| crystal | space group | case | functional | remark | result |
|---|---|---|---|---|---|
| monoclinic hafnium(IV) oxide | P2₁/c | Sc incorporated on the Hf sublattice neighboring a Cu interstitial defect (Sc_Hf–Cuᵢ), charge-state-specific ground-state geometry | HSE06 | not checked against measurements | minimum eigenvalue of the elastic dipole tensor P(q = +2), electron chemical potential at the VBM (positive for a defect that expands the host) 2.7 eV; intermediate principal value of the elastic dipole tensor (positive = expansive) for charge state +2, Fermi level at the VBM 7.6 eV; most positive principal value of the elastic dipole tensor for charge state +2, Fermi level pinned at the VBM (positive for an expansive defect) 12.4 eV |
| 4H-SiC | P63mc | Cl on C's site next to Mg on Si's site, in its lowest form at each charge | HSE06 | not checked against measurements | minimum eigenvalue of the elastic dipole tensor P(q = +1), electron chemical potential at the VBM (positive for a defect that expands the host) 16.9 eV; intermediate principal value of the elastic dipole tensor (positive = expansive) for charge state +1, Fermi level at the VBM 23.4 eV; most positive principal value of the elastic dipole tensor for charge state +1, Fermi level pinned at the VBM (positive for an expansive defect) 26.8 eV |